Simulation summary

Crystal  Symmetry  System  Theory  Remark  Result
a-In-Ga-O (cation ratio In:Ga = 1:1)  -  O atom (bonded to 2 In and 1 Ga; 2.59 Å from the defect) at an O vacancy holding one H (charge +1; as H on metal; the missing O was bonded to 1 In and 2 Ga; nearest metals Ga at 1.6 Å, In at 2.2 Å, Ga at 2.8 Å, In at 3.4 Å and Ga at 3.6 Å)  DFT (r2SCAN)  not checked against measurements; a learned potential made the glass; includes a lasting rearrangement of the glass; without the cell's charged background, about 0.2 eV higher per unit of positive charge; with the core hole its sign may differ  O 1s binding energy shift in the initial-state approximation, relative to the O mean in the pristine film 0.19 eV; initial-state O 1s core-level shift (CLS) from the same atom's binding energy in the pristine structure 0.18 eV
rutile GeO2  P42/mnm  Sc on Ge's site, net spin 1 μB at charge 0 and 0 μB at charge -1  hybrid DFT (HSE06)  such energies were too low in their lab check  vertical emission energy for recombination of a conduction band electron with the defect in charge state 0 2.23 eV; vertical optical ionization energy, hole to the valence band, initial charge state 0 1.54 eV